At the PBE activation and segregation energies in a Korhonen-type stress, solute and void model level, Cu–0.15% Zr with a grain size of 150 nm and Σ5(310) grain boundaries shows a log10 hours to failure of 6.40.
According to GGA-PBE, the Cl-terminated Si–Si(O) dimer under −1% strain has an energy cost of strain and steric crowding of 1.12 eV per dimer and an ionisation potential of 5.63 eV.